Computed values

Crystal; Space group; Theory; Shear modulus [GPa]; Young's modulus [GPa]
Mg₃TiO₂(BO₃)₂; P2₁/m, No. 11; DFT-r2SCAN; 51; 135
In6S7; P21/m; r2SCAN+rVV10; 24; 62